First-principles data

Ti2NbMo3 (C2), Cr substituting for Mo (next to 6 Mo, 4 Nb and 4 Ti), 1 in 12; DFT-HSE06; substitutional energy: 1.5 eV
CrB-type YSi (Cmcm), Hf substituting for Y, 1 in 16; DFT-r2SCAN; substitutional energy: 0.7 eV
ST12 Ge, substitutional Li (site 1 of 2), sublattice concentration 1/48; DFT-HSE06; substitutional energy: 1.5 eV
Ca3AsClBr2 (P4/mmm), Ge substituting for As, 1 in 4; DFT-HSE06 (remark: doubtful: it includes the strain energy of another functional's geometry); substitutional energy: 3.0 eV
ScTiNi (Pnma, no. 62), Ta substitutional on Sc, sublattice concentration 1/8; PET-MAD-S 1.6 (machine-learned potential); substitutional energy: 0.8 eV
MgAu$_{14}$Cu (P4/mmm, no. 123), Ag substitutional on Au (site 4 of 5), sublattice concentration 1/28; DFT (LDA) (remark: doubtful: it includes the strain energy of another functional's geometry); substitutional energy: 0.1 eV
La3Y5S8 (R-3m), Te substituting for S (next to 2 La and 4 Y), 1 in 16; vdW-DF3-opt1 (remark: doubtful: it includes the strain energy of another functional's geometry); substitutional energy: 2.1 eV
Ag$_5$SbS$_4$ (Cmc2$_1$, no. 36), Pb substitutional on Sb, sublattice concentration 1/4; DFT-PBEsol; substitutional energy: 0.0 eV
Rb$_5$Co$_2$O$_4$ (P$\bar{1}$, no. 2), Ni substitutional on Co (3-fold site), sublattice concentration 1/8; r²SCAN+rVV10 (remark: doubtful: it includes the strain energy of another functional's geometry); substitutional energy: 0.3 eV
In$_2$Al$_2$As$_3$Sb (P3m1, no. 156), Se substitutional on Sb, sublattice concentration 1/4; DFT-HSE06 (remark: doubtful); substitutional energy: -0.1 eV
In$_2$Ga$_5$Sb$_7$ (Cm, no. 8), As substitutional on Sb (site 3 of 7), sublattice concentration 1/21; DFT-HSE06; substitutional energy: -0.4 eV
Ru$_2$CoCu$_2$Al$_5$ (P4mm, no. 99), Fe substitutional on Co, sublattice concentration 1/4; r²SCAN+rVV10 (remark: doubtful); substitutional energy: 0.6 eV
ZrCl$_2$I$_2$ (P2/c, no. 13), Br substitutional on Cl, sublattice concentration 1/12; r²SCAN+rVV10 (remark: doubtful: it includes the strain energy of another functional's geometry); substitutional energy: 0.4 eV
layered LiNbO$_2$, Sb substitutional on Li, sublattice concentration 1/8; DFT-r2SCAN; substitutional energy: 8.4 eV
MoSi2-type Ti$_2$Pd, Re substitutional on Pd, sublattice concentration 1/9; optB88-vdW (remark: doubtful: it includes the strain energy of another functional's geometry); substitutional energy: 0.6 eV
CaCu$_2$P$_2$ (I4/mmm, no. 139), Cl substitutional on P, sublattice concentration 1/18; BEEF-vdW (remark: doubtful: it includes the strain energy of another functional's geometry); substitutional energy: -0.3 eV
β-MgMoO$_4$ (C2/m, no. 12), Ti substitutional on Mg (site 2 of 2), sublattice concentration 1/4; DFT-PBEsol; substitutional energy: 0.6 eV
SrPd$_2$GaSi (P4/nmm, no. 129), In substitutional on Si, sublattice concentration 1/8; r²SCAN+rVV10+SOC (remark: doubtful: it includes the strain energy of another functional's geometry); substitutional energy: 0.1 eV
Ti4MoCo3 (P4/mmm), Hf substituting for Ti (next to 4 Co, 4 Mo and 6 Ti), 1 in 16; DFT-HSE06; substitutional energy: 0.5 eV
Nb$_6$SnSe$_8$ (P$\bar{3}$, no. 147), Br substitutional on Se (6-fold site), sublattice concentration 1/16; BEEF-vdW (remark: doubtful: it includes the strain energy of another functional's geometry); substitutional energy: 1.1 eV
β-SeO$_2$ (Pmc2$_1$, no. 26), vanadium substitutional on Se (site 2 of 2), sublattice concentration 1/8; DFT (LDA) (remark: doubtful: it includes the strain energy of another functional's geometry); substitutional energy: -3.9 eV
In$_4$Ga$_2$P$_3$Sb$_3$ (P1, no. 1), Al substitutional on In (site 2 of 2), sublattice concentration 1/8; MS-B86bl (remark: doubtful: it includes the strain energy of another functional's geometry); substitutional energy: -0.4 eV
CaF2 (Fm-3m), Pb substituting for Ca, 1 in 16; DFT (LDA) (remark: doubtful: it includes the strain energy of another functional's geometry); substitutional energy: 5.2 eV
pyrochlore In$_2$Ge$_2$O$_7$, Rh substitutional on In, sublattice concentration 1/8; DFT-PBEsol; substitutional energy: 3.9 eV
Li$_2$SrAg$_2$P$_2$ (R$\bar{3}$m, no. 166), Si substitutional on P, sublattice concentration 1/8; DFT-PBEsol; substitutional energy: 1.2 eV
Co$_2$HfSi$_2$ (I4/mmm, no. 139), Ga substitutional on Si, sublattice concentration 1/10; DFT-HSE06; substitutional energy: 1.3 eV
hexagonal Y$_2$O$_3$ (P$\bar{3}$m1, no. 164), Ti substitutional on Y, sublattice concentration 1/18; r²SCAN+D3(BJ) (remark: doubtful: the run may have ended in a false, metastable or unconverged electronic or spin state); substitutional energy: 2.9 eV
1T-TiTe2 (P-3m1), Ir substituting for Ti, 1 in 9; r²SCAN+rVV10; substitutional energy: 2.0 eV
Na$_5$NpO$_6$ (C2/m, no. 12), F substitutional on O (site 1 of 2), sublattice concentration 1/18; DFT-HSE06 (remark: doubtful: it includes the strain energy of another functional's geometry); substitutional energy: -2.8 eV
CoAl5 (I4/mcm), Mn substituting for Co, 1 in 4; MS1 (remark: doubtful: it includes the strain energy of another functional's geometry); substitutional energy: 1.3 eV
A15 V$_3$Pt, Sb substitutional on Pt, sublattice concentration 1/8; vdW-DF3-opt2 (remark: doubtful: it includes the strain energy of another functional's geometry); substitutional energy: 1.1 eV
Mn2Ge (P63/mmc), As substituting for Mn (11-fold site), 1 in 24; r²SCAN+rVV10 (remark: doubtful: it includes the strain energy of another functional's geometry); substitutional energy: 1.9 eV